Calculated properties

CMo2 (space group P-31m, #162), Ag_Mo defect, 1 in 18 | HISS | density of states within about 0.4 eV of the Fermi level 0.395 states/eV per atom
RhSn2 (space group I4/mcm), Ir substituting for Rh, 1 in 8 | r2SCAN+SOC | density of states within about 0.4 eV of the Fermi level 0.347 states/eV per atom